First-principles data

We ran DFT (LDA) on a (0001)-oriented surface of trigonal Cs2TaBr6 (cesium tantalum bromide) (space group P-3m1) (6.3 Å film) and found that its electron work function is 3.7 eV. When a (110)-oriented surface of tetragonal TiRh4Al5 intermetallic (space group P4/mmm) (8.3 Å film) is calculated with DFT-PBEsol, the electron work function is 4.7 eV. When a (10-10)-oriented surface of rhombohedral Zr6RuIn intermetallic (space group R-3) (4.7 Å film) is calculated with DFT-HSE06, the electron work function is 3.4 eV. We ran DFT-r2SCAN on the (110) surface of TiNbMnRu (space group P4mm) (19.3 Å film) and found that its electron work function is 4.5 eV. We ran DFT-HSE06 on a (001)-oriented surface of tetragonal CaMg4Pd2 intermetallic (space group P42/mnm) (11.0 Å film) and found that its electron work function is 3.7 eV. We ran DFT-r2SCAN on a (110)-oriented surface of cubic Ta2NbRu intermetallic (space group Fm-3m) (9.0 Å film) and found that its electron work function is 4.5 eV. We ran r²SCAN+rVV10 on a (100)-oriented surface of tetragonal Ti4Mo intermetallic (space group I4/m) (7.2 Å film) and found that its electron work function is 3.8 eV. We ran r²SCAN+SOC on a (001)-oriented surface of monoclinic Pd4Cu3In2 intermetallic (space group C2/m) (15.9 Å film) and found that its electron work function is 4.4 eV. We ran mBEEF on a (100)-oriented surface of orthorhombic Pd4Te (palladium telluride) (space group Fdd2) (9.6 Å film) and found that its electron work function is 4.8 eV. We ran DFT (LDA) on the (10-11) surface of Fe4Ni (space group R-3m) (4.2 Å film) and found that its electron work function is 4.4 eV. We ran DFT-PBEsol on the (11-20) surface of BaSrPtZn (space group R3m) (8.9 Å film) and found that its electron work function is 2.8 eV. When a film, in (0001) orientation, of Fe7Ni2 intermetallic (about 7 Å thick ({111} on the underlying cubic axes), with Ru for the outermost Fe) is calculated with DFT-HSE06 (remark: doubtful), the electron work function is 4.0 eV.